Simulation summary

When interstitial Nb in diamond cubic Si (space group Fd-3m) (charge +2, spin 3/2, about Td symmetry, nucleus: Si with 4 Si at 2.36 Å, 9.73 Å from the atom with the most spin, mean of 12 alike) is calculated with HSE06 hybrid DFT (remark: sensitive to the k-mesh; the isotropic part lacks core polarization), the smallest-magnitude principal value of the ²⁹Si hyperfine tensor is -0.59 MHz, the intermediate-magnitude principal value of the ²⁹Si hyperfine tensor is -0.60 MHz and the largest-magnitude principal value of the ²⁹Si hyperfine tensor is -0.92 MHz.